Calculated properties

formula; case; method; remark; change in Griffith work of interfacial separation per solute atom (Rice-Wang, negative if embrittling), solute kept at the site where cleavage finds it [eV]
Nb at the Σ5 (310)[001] symmetric tilt grain boundary in fcc Cu; one solute atom per 0.81 nm²; PBEsol; only its sign in r2SCAN was checked against measurements; 1.72